Crystal	System	Functional	Remark	ΔE_seg for the most stable segregation site, bulk Cu substitutional reference (negative = attractive) [eV]
grain-boundary F in fcc Cu (Σ17 symmetric tilt, (410) plane, [001] axis)	0.79 nm² per solute atom	PBEsol	the same calculation in r2SCAN missed its lab check	-1.08
magnesium segregated at the Cu(111)∥N-terminated wz-AlN(000-1) coincidence interface	Γ = 1/0.72 atoms/nm², 13:9 interface supercell, twisted by 13.9°, AlN lattice strained -2.2% and -2.2%	PBEsol	not checked against measurements; an idealized interface, with no sites tried inside the AlN; the cell's two interfaces act on each other across the thin layer	-1.88